First-principles data

the reaction MoOCl4* → MoCl4* + O* on Mo(110) precovered with 8.0 Cl per nm² (1.12 nm² cell) was studied in harmonic transition-state theory on RPBE//rev-vdW-DF2 (remark: the layer rearranges into a higher form than its reference, and a lower one may exist; any barrier to entering the layer is left out; may be too fast, as any rise to the separated fragments isn't counted), where its log10 of the reaction probability per collision from the gas (300 °C, if the layer doesn't block it) equals -12.6.
Within harmonic transition-state theory on RPBE//rev-vdW-DF2, the reaction Ru(tmm)(CO)3* → Ru(CH2C(CH)CH2)(CO)3* + H* on Ru(0001) precovered with 7.5 NH per nm² (1.59 nm² cell, tmm: trimethylenemethane) (remark: may be too fast, as any rise to the separated fragments isn't counted) is found to have a log10 of the reaction probability per collision from the gas (300 °C, if the layer doesn't block it) of -13.1.
the reaction Rh(acac)3* → Rh(CH3C(O)CHC(CH2)O)(acac)2* + H* on Rh(111) precovered with 5.1 O per nm² (1.57 nm² cell, acac: acetylacetonate) was studied in harmonic transition-state theory on r2SCAN+rVV10//rev-vdW-DF2 (remark: the same calculation in rev-vdW-DF2 missed its lab check on clean surfaces' barriers; any barrier to entering the layer is left out; the slab's lower magnetic state isn't used; may be too fast, as any rise to the separated fragments isn't counted), where its log10 of the reaction probability per collision from the gas (300 °C, if the layer doesn't block it) equals 0.0.